First-principles data

Compound; Space group; Functional; Remark; Energy of formation [eV per atom]
Na2 Pd1 S2; Cmc21; DFT (r2SCAN); -; -1.0
Ge7 Si5; Pm; MS-PBEl; -; 0.0
Sn1 Te4 Zr1; Cmc21; DFT (LDA); doubtful: it includes the strain energy of another functional's geometry; -0.5
Hg1 K2 S4 Sn1; C2; DFT (LDA); doubtful: it includes the strain energy of another functional's geometry; -1.0
Co1 Ni4 Pt3; P4/mmm; DFT (PBEsol); -; 0.0
Bi1 Te4 Tl3; I4/mmm; hybrid DFT (HSE06); doubtful: it includes the strain energy of another functional's geometry; -0.2
Al7 As8 In1; Pmm2; PET-OMAD-S (machine-learned potential); -; -0.4
Al1 As2 Ga1; P3m1; DFT (r2SCAN); -; -0.5
Mn4 Si1 V3; Pmmm; SOGGA; doubtful: it includes the strain energy of another functional's geometry; -0.2
Co2 Fe2 Ni3; Cmmm; SevenNet-0 (machine-learned potential); -; 0.1
Bi1 Se1 Te1 Tl1; P-6m2; hybrid DFT (HSE06); -; -0.4
As1 Cd1 Ga1 Se1; R3m; DFT (LDA); doubtful: it includes the strain energy of another functional's geometry; -0.4
Co1 Pt1 Ti1 Zn1; F-43m; DFT (LDA); not the ground state; -0.6
B4 C4 Ca1 Sr1; P4/mcc; LAK; doubtful: it includes the strain energy of another functional's geometry; -0.4
B2 Ca1 S4; Cccm; MACE-MPA-0 (machine-learned potential); -; -0.9
Br1 Cl2 I1 Li4; I-4; DFT (r2SCAN); -; -1.9
As1 Au1 Se2 Y4; P2/m; SevenNet-l3i5 (machine-learned potential); -; -1.5
Ba1 La1 O5 Ti2; P4/mmm; DFT (PBEsol); -; -3.1
Al2 Cu2 Ir1 Ni2 Pt1; P-4m2; DFT (LDA); doubtful: it includes the strain energy of another functional's geometry; -0.4
F5 Mg1 V1; C2/c; DFT (LDA); doubtful: it includes the strain energy of another functional's geometry; -3.3
Cs2 Ge2 Se5; P21/c; MACE-MPA-0 (machine-learned potential); -; -0.7
Ag2 Mg1 S2; P21/c; PET-OMAD-S (machine-learned potential); -; -0.5
Cd1 Pt1 Sr2; R3m; DFT (PBEsol); -; -0.5
Ba1 Li2 Se4 Si1; I-42m; DFT (r2SCAN); -; -1.4
B2 N3 Sb1; P63/m; vdW-DF3-opt2; doubtful: it includes the strain energy of another functional's geometry; -0.2
Ag1 Al1 Se4 Ti1; I-4; DFT (LDA); -; -0.7
O6 Rb1 Rh3; C2/m; DFT (PBEsol); doubtful; -1.1
Se1 Si1; Fm-3m; DFT (r2SCAN); doubtful: it includes the strain energy of another functional's geometry; 0.2
SnC; Fm-3m; DFT (r2SCAN); -; 1.2
Ba2 Ca1 Nb1 Se6; C2/m; DFT (r2SCAN); -; -1.6
Pd2NiSi4; C2/m; MACE-MPA-0 (machine-learned potential); -; -0.3
Y5S6; C2/m; PET-OMat-S (machine-learned potential); -; -2.1